crystal & space group & method & formation energy [eV per atom] \\
\hline
InNbO3 & Fd-3m & HSE06 & -2.13 \\
Al3Zn8Ca3 & Immm, No. 71 & r2SCAN & -0.29 \\
W2VNb & Immm, No. 71 & r2SCAN & -0.04 \\
SnCdO3 & Pnma, No. 62 & r2SCAN & -1.64 \\